rev-vdW-DF2 on r2SCAN+rVV10 geometries gives the reaction Si-OH + HBr → Si-Br + H2O of one molecule with one Si-OH bond in a-SiO₂ (1 OH per 6 Si, Si₃₆O₇₅H₆ supercell) (r(Si–O) = 1.62 Å, θ(Si–O–H) = 124°, one bond selected for low ETS, attacked Si CN = 4 (O), leaving O CN = 1 (H) + 1 (Si)) (remark: not checked against measurements; the glass is a bond-switching model) an E(pre-reaction complex) − E(empty glass) − E(free molecule) of 0.06 eV. HSE06 ΔSCF on r2SCAN geometries predicts that a Ga atom (with a share of the trapped electrons; neighbours O at 1.89, 1.91 and 1.94 Å; nearest metal Ga at 2.47 Å; 2.8 Å from the defect) at interstitial H (charge -1; as a hydroxyl; nearest metals Ga at 2.6 Å, In at 2.7 Å, Ga at 2.8 Å, Ga at 3.1 Å and Ga at 3.2 Å) in amorphous indium-gallium oxide (1:5 In:Ga) (remark: not checked against measurements; a learned potential made the glass; metals trap two of the electrons, and in HSE06 such forms are almost never as stable as charge +1; includes a lasting rearrangement of the glass; without the cell's charged background, about 0.2 eV higher per unit of positive charge) has a Ga 2p binding energy relative to the average for gallium in the defect-free film of -0.32 eV. r2SCAN+rVV10//rev-vdW-DF2 predicts that I* on Ru(0001) with 11.8 pre-adsorbed F* per nm² (1.02 nm² surface supercell) (remark: the same calculation in rev-vdW-DF2 missed its lab check on clean surfaces) has an Ead (negative = bound) of -2.50 eV and a change in adsorption energy relative to the clean surface (positive = weaker binding) of 1.40 eV. r2SCAN with semicore states gives a Zn atom (bonded to 4 O at 1.92 to 2.03 Å) in amorphous In-Ga-Zn oxide (In:Ga:Zn = 1:3:2) (defect-free, quenched sample 6) (remark: such values missed their lab check; a learned potential made the glass) a ⁶⁷Zn C_Q of 14.9 MHz. r²SCAN predicts that InGaZnO4 (R3m) with La on 11.1% of the Ga sites (1.4×10²¹ cm⁻³) (crystal with Ga and Zn in separate layers, periodic array of neutral dopants, at the undoped r2SCAN lattice) (remark: not checked against measurements) has a mean stress-free linear lattice strain of 0.897 %, a c-axis strain εc for an unconstrained cell of 0.803 %, a lattice strain perpendicular to the c axis upon cell relaxation of 0.943 %, a fractional lattice constant change divided by dopant number density of 6.58 Å3 and a calculated bandgap shift caused solely by the dopants' lattice strain of -0.101 eV. r2SCAN+rVV10 gives the removal of one surface atom as LaF3(g) on reconstructed fluorinated h-La₂O₃(0001) with F, after adsorption of 5.0 HF per nm² (surface unit cell of 1.20 nm²) (remark: not checked against measurements; a rebuilt layer, which a real surface needn't reach; an upper bound) a minimum removal energy over the sites sampled, any ligands coming from the surface of 5.43 eV. r2SCAN+rVV10 on r2SCAN geometries predicts that cleavage along the (110) plane of hafnium disilicide in Cmcm (C49, cell axes c < a < b, cleavage between planes separated by 0.70 Å, Si exposed on each surface) (remark: not checked against measurements; r2SCAN probably overstates the clean faces' magnetism; may depend on the slab's thickness; the slab may have begun to change phase, so it may depend on the thickness) has a relaxed cleavage energy (sum over both faces, 1×1 cell) of 4.25 J/m2. HSE06 on r2SCAN geometries predicts that an In atom (neighbours O at 2.09, 2.11, 2.16, 2.18, 2.22 and 2.29 Å; nearest metal Ga at 2.88 Å; 4.66 Å from the defect) at an O vacancy with one H 2.5 Å away (charge 0; as H on metal; the missing O was bonded to 1 In and 3 Ga; the metals nearest to the vacant site are Ga at 1.8 Å, Ga at 2.0 Å, Ga at 2.3 Å, In at 2.6 Å and Ga at 3.2 Å) in amorphous In-Ga oxide (In:Ga = 1:2) (remark: not checked against measurements; a learned potential made the glass; this method's Ga and In couplings were 30 to 70% too small in two measured radicals; the isotropic part lacks core polarization; this form is never the stable one in HSE06) has an isotropic hyperfine parameter a for In-115 of 53.2 MHz, a ¹¹⁵In hyperfine coupling tensor principal component (smallest in magnitude) of 52.1 MHz, a second-strongest principal hyperfine coupling to the indium-115 nucleus of 52.3 MHz and a largest-magnitude eigenvalue of the In-115 hyperfine matrix of 55.3 MHz. r2SCAN+rVV10 predicts that the reaction N-SiH(NMe2)2* + N → N-SiH(NMe2)(NMeCH2)* + NH (hydrogen abstraction by a radical; following N-H* + SiH(NMe2)3 → N-SiH(NMe2)2* + HNMe2; the grafted Si is bonded to one NH of the surface) on β-Si3N4(0001) with 6.0 NH2 and 6.0 NH per nm² (1.50 nm² cell) has a slab HOMO energy vs. vacuum after reaction (any gas-phase product removed) of -3.20 eV, a lowest unoccupied eigenvalue of the final-state slab (E_vac = 0, any gas-phase product removed) of -1.07 eV and a net change over the step in the simulation cell's out-of-plane dipole (positive outwards, initial surface to final surface, any gas-phase product removed) of -0.20 e Å. BEEF-vdW on rev-vdW-DF2 geometries gives an ordered monolayer of the alkyne C8H6 (R-C≡CH → RCC* + ½ H2, R = phenyl) on clean Ir(111) (surface density 3.93 molecules per nm², 2 in each cell) (remark: not checked against measurements; a thicker slab probably binds a little more strongly) an energy of reaction per attached molecule starting from the unfunctionalised substrate and the gas (negative if downhill) of -1.56 eV. BEEF-vdW on rev-vdW-DF2 geometries predicts that an ordered monolayer of the alcohol C10H5F17O (R-OH → RO* + ½ H2, R = 1H,1H,2H,2H-perfluorodecyl) on clean W(110) (surface density 2.36 molecules per nm², 1 in each cell) (remark: not checked against measurements) has an energy of reaction per attached molecule starting from the unfunctionalised substrate and the gas (negative if downhill) of -2.10 eV and a surface work function prior to functionalisation of 5.05 eV. r²SCAN gives an O atom (bonded to 2 Ga and 2 Zn; 3.35 Å from the defect) at interstitial H (charge -1; as H on metal; nearest metals Ga at 1.6 Å, Zn at 1.8 Å, Ga at 3.0 Å, Ga at 3.1 Å and Ga at 3.2 Å) in amorphous gallium-zinc oxide (2:1 Ga:Zn) (remark: not checked against measurements; a learned potential made the glass; usually not the lowest form at this charge; includes a lasting rearrangement of the glass; without the cell's charged background, about 0.2 eV higher per unit of positive charge; with the core hole its sign may differ) an initial-state contribution to the O 1s binding energy shift from the average over O atoms in the defect-free film of 0.29 eV and an initial-state O 1s core-level binding energy shift relative to the same atom in the defect-free structure of -0.54 eV. r²SCAN gives a Zr–Zn defect pair (Zr_Al–Zn_Al) in alpha-alumina in R3̄c (charge 0, atom: Zn with 6 O at 1.91 to 2.30 Å, part of the defect) a ground-state Bader charge of Zn of 1.33 e. HSE predicts that Ge on Ti's site in anatase TiO2 in I41/amd (net spin 1 μB at charge +1 and 0 μB at charge 0) (remark: the host itself traps this carrier about as well) has an ε(1+/0) − Ev of 0.63 eV and an Ec − ε(1+/0) of 3.05 eV. rev-vdW-DF2//r2SCAN+rVV10 gives the etch step (*O)Si(CH3)3 + HF(g) + NH3(g) → *OH + NH3(g) + SiF(CH3)3(g) (HF breaking the last Si-O back bond, with NH3 as the proton's relay) on α-cristobalite SiO2(101) with 2.4 OSiMe3 and 2.4 OH per nm² (1.63 nm² cell) (remark: r2SCAN+rVV10 missed its lab check on barriers) an activation barrier relative to the adsorbed state of 1.16 eV, a ΔETS (relative to the separated reactants) of -0.32 eV, a reverse activation energy from the adsorbed products of 1.21 eV and a highest overall barrier between any state and a later state, with the desorption step counted of 1.16 eV. r²SCAN gives an O atom (bonded to 3 In and 1 Ga; 3.95 Å from the defect) at an O vacancy holding two H (charge 0; as two H on metals; the missing O was bonded to 4 In; nearest metals In at 2.2 Å, In at 2.2 Å, In at 2.3 Å, In at 2.4 Å and Ga at 3.7 Å) in amorphous In-Ga oxide (In:Ga = 2:1) (remark: not checked against measurements; a learned potential made the glass; with the core hole its sign may differ) an initial-state contribution to the O 1s binding energy shift from the average over O atoms in the defect-free film of 0.17 eV and an initial-state O 1s core-level binding energy shift relative to the same atom in the defect-free structure of 0.00 eV. HSE06-D3//r2SCAN+rVV10 predicts that thiophene adsorbed on Si(111), with one H on each top Si atom (coverage 0.87 per nm², intact) (remark: not checked against measurements) has an energy of adsorption, negative when adsorption is favorable of -0.42 eV. r²SCAN predicts that a Zn atom (bonded to 4 O; 3.85 Å from the defect) at interstitial H (charge +1; as a hydroxyl; nearest metals Ga at 2.4 Å, Zn at 2.5 Å, Ga at 3.0 Å, Ga at 3.1 Å and Ga at 3.2 Å) in amorphous gallium-zinc oxide (5:1 Ga:Zn) (remark: such values missed their lab check; a learned potential made the glass) has a ⁶⁷Zn C_Q of -21.3 MHz and an asymmetry ηQ of the quadrupole coupling tensor of 0.55. HSE06 ΔSCF on r2SCAN+rVV10 geometries predicts that an N atom (in C4H10N; bonded to 2 C, and to Ge of the surface) of the adsorbed product of the step SiH2(NEt2)2 → SiH2(NEt2)* + NEt2* on pristine p(2×2)-reconstructed Ge(100) with buckled dimers (at a coverage of 0.78/nm²) (remark: its lab check passed, but had no case like this; the product may have lower forms) has a N 1s BE (vs. E_vac of the adsorbate-free surface, one-point calibration to experiment) of 402.43 eV. rev-vdW-DF2 predicts that the surface step Al(C₂H₅)₃(ads) → Al(C₂H₅)₂(ads) + C₂H₅(ads) on Al-terminated θ-CuAl₂(001) with a preadsorbed hfac coverage of 2.2 nm⁻² (1.83 nm² cell, hfac: hexafluoroacetylacetonate) (remark: this method missed its lab check on clean surfaces' barriers; the barrier may be too high, as the path starts above the reactants' lowest state; the surface itself rearranges; counts from the reactant's rearranged layer; the top may be too high, as its layer is in a higher form than the reactant's; the search may have missed a lower arrangement of the layer; any barrier to entering the layer is left out; only an estimate, as no saddle converged) has a transition-state energy relative to the gas-phase reactant of -0.26 eV. PBEsol on HSE06 geometries gives a Zr–N defect pair (Zr_Hf–N_O) in ferroelectric orthorhombic hafnium oxide (charge 0, spin 1/2, on the O site with 3 Hf at a mean 2.10 Å, about C1 symmetry, nucleus: O with 4 Hf at 2.12 to 2.26 Å, 2.8 Å from the atom with the most spin) (remark: the electron may be partly the host's own) an isotropic hyperfine interaction with the oxygen-17 nucleus of -6.76 MHz, an anisotropic ¹⁷O hyperfine coupling constant b (A∥ = a + 2b) of -5.09 MHz, an eQV_zz/h at the ¹⁷O nucleus of -1.05 MHz and a Voronoi spin population of the atom of 0.032 electrons. PBE0-D3(BJ) on r2SCAN+rVV10 geometries gives the reaction Si-O + HF → Si-F + H-O of one molecule with one Si-O bond in amorphous La₂Si₂O₇ network (avg. over 2 typical bond sites) (remark: barely checked against measurements; a learned potential made the glass; probably about 0.2 eV too low, to judge by coupled cluster on molecules; the search is unsure in glasses with a metal; many such bonds gave no path; the molecule may have easier ways to react; at some sites the attacked bond doesn't fully break; includes the molecule's move from another atom, where it may react more easily) an activation energy Ea from the lowest-energy pre-reaction state at the bond of 0.94 eV. r2SCAN+rVV10 predicts that wurtzite-structure GaN containing 12.5 at.% magnesium and 12.5 at.% tin relative to total cations (fully relaxed Ga₃₆Mg₆Sn₆N₄₈ supercell, one special quasi-random structure) has an effective coordination number of Ga of 3.9, an average first-shell bond length of Ga of 1.951 Å, an effective coordination number of Sn of 4.0, an average first-shell bond length of Sn of 2.052 Å, an effective coordination number of Mg of 4.0 and an average first-shell bond length of Mg of 2.052 Å. r²SCAN gives an N atom (bonded to 5 Ti at 2.05 to 2.10 Å; 2.2 Å from the defect's centre; 4.2 Å into the electrode from the electrode's outer plane) at a Ti vacancy (4.2 Å into the electrode from the electrode's outer plane) in a stack of monoclinic HfO₂(010) slab contacted on both sides by TiN(001), with a surplus of 3.7 O atoms nm⁻² (remark: one small model of the interface) a ground-state Bader charge of N of -1.71 e. PBEsol on HSE06 geometries predicts that a Zn–Mg defect pair (Zn_In–Mg_In) in bixbyite indium oxide (charge -1, spin 1/2, on the In site with 6 O at a mean 2.18 Å and the In site with 6 O at a mean 2.19 Å, about C1 symmetry, nucleus: In with 6 O at 2.14 to 2.26 Å, 2.26 Å from the atom with the most spin) (remark: this charge is never the stable one; the isotropic part lacks core polarization) has an indium-115 isotropic HFC constant of -64.4 MHz and an anisotropic ¹¹⁵In hyperfine interaction constant b (A∥ = a + 2b) of -2.19 MHz. ωB97M-V/SMD//B3LYP-D4 with no outer waters predicts that [Au(C₂HO₄)(H₂O)₃]2+ in water (square planar, singlet, ligand bound by 1 carboxyl O, protonated at carboxyl O; ligand, in any protonation state: oxalate) has a highest occupied orbital eigenvalue εH of -11.167 eV, a LUMO eigenvalue (state may have diffuse character) of -2.848 eV, a solvation free energy (continuum model) of -1048.0 kJ mol⁻¹ and a dipole moment μ about the centre of mass of 16.67 D. PW6B95-D3(BJ)//ωB97X-D3(BJ) gives an intermediate of the gas-phase reaction Zr(N(CH3)2)4 + Si(NH2)4 → Zr(N(CH3)2)3(NH2) + Si(NH2)3(N(CH3)2) (singlet, with both the old and the new bonds; second reactant: a molecular model of an amino group; surface modeled: silicon nitride) (remark: not checked against measurements) a ΔH(298 K) relative to separated reactants of -77.8 kJ mol⁻¹. rev-vdW-DF2 gives adsorbed CH₂ on Co/Si-terminated CoSi₂(110) a net QTAIM charge on the adsorbate of -1.22 e, an adsorbate-induced work function change, one adsorbate per 1.21 nm² of -0.17 eV and a top harmonic vibrational frequency of the adsorbed species of 3027 1/cm. r2SCAN+rVV10 predicts that a single Al adatom on Re(0001) has a shortest adatom–Re bond length at the saddle point of the hop with the lowest activation energy of 2.50 Å, a height above the topmost atom of the clean surface at the saddle point of the lowest-barrier hop of 2.03 Å, a Bader charge at the saddle point of the lowest-barrier hop of 1.00 e and an abs(ms) of the adatom from Hirshfeld partitioning, saddle point of the lowest-barrier hop of 0.00 Bohr magnetons. optB88-vdW//rev-vdW-DF2 predicts that the CH₃N* → CH₃* + N* step on the (001) face of Al/Cu-terminated η2-CuAl, indexed with b < c < a (remark: the same calculation in rev-vdW-DF2 missed its lab check) has an ETS − EIS, with the adsorbed reactant as initial state of 1.92 eV. rev-vdW-DF2 on r2SCAN+rVV10 geometries predicts that single Re atom on suspended h-BN monolayer containing one Stone-Wales (5-7-7-5) defect (remark: not checked against measurements) has an Eb(top→bottom) through the sheet, referenced to the landing site of 2.84 eV and a ΔE‡ for upward passage through the sheet, relative to the landing site on the lower face of 2.84 eV. r2SCAN on HSE06 geometries predicts that Co on Zr's site in monoclinic ZrO2 in P21/c (charge -2, spin 3/2, about C1 symmetry, nucleus: O with 2 Zr at 1.97 to 2.09 Å and 1 Co at 2.06 Å, 2.06 Å from the atom with the most spin) has an eQV_zz/h at the ¹⁷O nucleus of 0.57 MHz and a Voronoi spin population of the atom of 0.051 electrons.